Computed values

1. Ca3 Li4 N6 Si2 in C2/m: derived from the RPA on formation and cohesion (on PBEsol's orbitals) formation energy per N atom by the RPA -2.65 eV
2. Ca1 Mg1 N3 V1 in Cc: derived from the RPA on formation and cohesion (on PBEsol's orbitals) formation energy per N atom by the RPA -2.08 eV
3. wurtzite-derived BeSiN2: derived from the RPA on formation and cohesion (on PBEsol's orbitals) formation energy per N atom by the RPA -2.63 eV
4. half-Heusler LiZnN: derived from the RPA on formation and cohesion (on PBEsol's orbitals) formation energy per N atom by the RPA -1.08 eV
5. orthorhombic LiMgN: derived from the RPA on formation and cohesion (on PBEsol's orbitals) formation energy per N atom by the RPA -2.26 eV